RPBE run on MgSiO3 (R3c), +2.4% biaxial strain in (0001), no Poisson relaxation finished: electron effective mass m* = 0.42 m₀